Computed values

Calculations on SnBiSbTe$_{4}$ in P2$_{1}$/m, monoclinic with rev-vdW-DF2 yield an E$_{form}$ of -0.21 eV atom⁻¹.

Calculations on W$_{3}$MoMn$_{8}$ in P3m1, trigonal with WC (remark: doubtful: it includes the strain energy of another functional's geometry) yield an E$_{form}$ of -0.13 eV atom⁻¹.

With WC, we obtain for PbZnSe$_{2}$ in I$\bar{4}$2d, tetragonal an E$_{form}$ of -0.44 eV atom⁻¹.

With PET-OMAD-S (machine-learned potential), we obtain for Nb$_{6}$V in R$\bar{3}$, rhombohedral an E$_{form}$ of 0.03 eV atom⁻¹.

With r²SCAN, we obtain for CsRbK$_{2}$Ca$_{4}$As$_{4}$ in I4mm, tetragonal an E$_{form}$ of -1.04 eV atom⁻¹.

With PBEsol, we obtain for Mo$_{2}$TiZr$_{2}$N$_{5}$ in R3m, rhombohedral an E$_{form}$ of -1.29 eV atom⁻¹.

With r2SCAN+rVV10, we obtain for Co$_{2}$Pt$_{2}$Cu$_{3}$ in I4mm, tetragonal (remark: doubtful: it includes the strain energy of another functional's geometry) an E$_{form}$ of -0.02 eV atom⁻¹.

With LDA, we obtain for Cu$_{3}$PSe$_{4}$ in I$\bar{4}$2m, tetragonal an E$_{form}$ of -0.14 eV atom⁻¹.

With r²SCAN, we obtain for Mg$_{4}$Au$_{3}$Sb in I4/mmm, tetragonal an E$_{form}$ of -0.46 eV atom⁻¹.

Calculations on KCu2PO4 in I-42m with r²SCAN yield an E$_{form}$ of -1.65 eV atom⁻¹.

Calculations on Pb$_{7}$Se$_{6}$Te in C2/m, monoclinic with LAK (remark: doubtful: it includes the strain energy of another functional's geometry) yield an E$_{form}$ of -0.63 eV atom⁻¹.

With LDA, we obtain for ZnSb$_{2}$O$_{6}$ in P$\bar{3}$1m, trigonal an E$_{form}$ of -1.70 eV atom⁻¹.

With PET-MAD-S 1.6 (machine-learned potential), we obtain for Pb$_{2}$SnSSe$_{2}$ in P$\bar{3}$m1, trigonal an E$_{form}$ of -0.60 eV atom⁻¹.

Calculations on Sr$_{2}$PI in R$\bar{3}$m, rhombohedral with r²SCAN yield an E$_{form}$ of -1.74 eV atom⁻¹.

With HSE06, we obtain for V2B in I4/mcm (remark: doubtful: it includes the strain energy of another functional's geometry) an E$_{form}$ of -0.68 eV atom⁻¹.

With LDA, we obtain for Ga2Al2PSb3 in C2 (remark: doubtful: it includes the strain energy of another functional's geometry) an E$_{form}$ of -0.20 eV atom⁻¹.

Calculations on RhGa$_{2}$ in P4/mmm, tetragonal with SCAN (remark: doubtful: it includes the strain energy of another functional's geometry) yield an E$_{form}$ of -0.52 eV atom⁻¹.

With PBEsol, we obtain for CdPbO$_{3}$ in R$\bar{3}$, rhombohedral an E$_{form}$ of -1.03 eV atom⁻¹.

Calculations on HfIrIn$_{5}$ in P4/mmm, tetragonal with vdW-DF-C09 yield an E$_{form}$ of -0.09 eV atom⁻¹.

With PBEsol, we obtain for Ti$_{2}$Pt$_{6}$B in Fm$\bar{3}$m, cubic an E$_{form}$ of -0.59 eV atom⁻¹.

With SCAN, we obtain for Hf$_{2}$Sn$_{2}$S$_{5}$Se$_{3}$ in Pm, monoclinic (remark: doubtful: it includes the strain energy of another functional's geometry) an E$_{form}$ of -0.99 eV atom⁻¹.

Calculations on YRu$_{2}$GeP in I4mm, tetragonal with r²SCAN yield an E$_{form}$ of -0.98 eV atom⁻¹.

Calculations on PdGeS$_{4}$ in P2/m, monoclinic with MS1 (remark: doubtful: it includes the strain energy of another functional's geometry) yield an E$_{form}$ of -0.26 eV atom⁻¹.

Calculations on Mg4SnSiO8 in P3m1 with HSE06 yield an E$_{form}$ of -2.53 eV atom⁻¹.

Calculations on KLi$_{3}$S$_{2}$ in R$\bar{3}$m, rhombohedral with vdW-DF-C09 yield an E$_{form}$ of -1.42 eV atom⁻¹.

Calculations on Be$_{3}$HgZn$_{3}$Te$_{7}$ in R3m, rhombohedral with r²SCAN yield an E$_{form}$ of -0.42 eV atom⁻¹.

Calculations on Hf$_{2}$NiRh in P4/mmm, tetragonal with HSE06 (remark: doubtful: it includes the strain energy of another functional's geometry) yield an E$_{form}$ of -0.70 eV atom⁻¹.

Calculations on TaMo6 in Fmmm with PET-MAD-S 1.6 (machine-learned potential) yield an E$_{form}$ of -0.03 eV atom⁻¹.

With PBEsol, we obtain for Ni$_{3}$Zn in I4/mmm, tetragonal an E$_{form}$ of -0.13 eV atom⁻¹.

With r²SCAN, we obtain for Li$_{9}$Mg$_{2}$GeO$_{3}$ in P$\bar{3}$m1, trigonal an E$_{form}$ of -1.01 eV atom⁻¹.

With mBEEF, we obtain for Pb2SnS3 in Amm2 (remark: doubtful: it includes the strain energy of another functional's geometry) an E$_{form}$ of -0.47 eV atom⁻¹.

With TM, we obtain for Na3NbSe2Te2 in Fmm2 (remark: doubtful: it includes the strain energy of another functional's geometry) an E$_{form}$ of -0.80 eV atom⁻¹.